1. Ni on Si's site near the interface of pseudomorphic Si0.75Ge0.25 on Si(001), 1.9 Å into the Si from interface 1, at a site bonded to 4 Si: TASK (remark: one site in one model) transition level above valence band of Si0.75Ge0.25 (0/-1) 0.30 eV, transition level above valence band of Si0.75Ge0.25 (-1/-2) 0.71 eV
2. P on Si's site near the interface of SiO2 on Si0.75Ge0.25(001) strained to Si, 1.1 Å into the amorphous SiO2 from interface 1, at a site bonded to 4 O: HISS (remark: one site in one model; one charge is only metastable; the same calculation in HSE06 missed its lab check) transition level above valence band of Si0.75Ge0.25 (+1/0) 2.09 eV, transition level above valence band of Si0.75Ge0.25 (+1/-1) 1.23 eV
3. interstitial Ge atom close to the interface of HfO2/SiO2 with Si0.75Ge0.25(001) pseudomorphically strained to Si, 1.4 Å into the amorphous SiO2 from interface 4, the lower (001) face of Si0.75Ge0.25 against SiO2, bonded to 3 O at charge +2, bonded to 1 H + 1 O + 2 Si at charge 0: r²SCAN (remark: one site in one model; one charge is only metastable; its depth differs with its charge; the same calculation in HSE06 missed its lab check) transition level above valence band of Si0.75Ge0.25 (+2/+1) -0.22 eV